DFT results

clean, flat face-centered cubic Ir(211) surface, minimal surface repeat unit by PBEsol + SOC + Boltzmann transport (remark: the same calculation in r2SCAN missed its lab check) -> diffuse scattering fraction 1 - p (0 for specular scattering) 0.651, surface-scattering contribution to the resistivity–thickness product per surface, thick-film limit, averaged over current directions 4.64 μΩ cm nm, Δρ·d per surface, thick-film limit, I ∥ [01-1] 3.65 μΩ cm nm, Δρ·d per surface, thick-film limit, I ∥ [1-1-1] 5.63 μΩ cm nm, complement of the specularity parameter, 1 - p, before structural relaxation (0 for specular scattering) 0.654, dρ/d(1/t) per surface in the thick-film limit for specularity parameter p = 0 7.12 μΩ cm nm